Calculated properties

formula	space group	theory	formation energy from the elements [eV/atom]
ZnSi3P2	I-4m2	HSEsol	-0.2